We ran r²SCAN+rVV10 on trigonal TlPa$_3$O$_8$ [P-3m1] and found that its shear modulus is 44 GPa and its Young's modulus is 114 GPa.

We ran r²SCAN+rVV10 on defect chalcopyrite CdAl2Te4 [I-4] and found that its density is 4.96 g/cm³, its energy above competing phases is -25 meV/atom and its cohesive energy is 3.23 eV/atom. When CdAl2Te4 (I-4) is measured, the density is 5.1 g/cm³ (defect chalcopyrite, structure uncertain).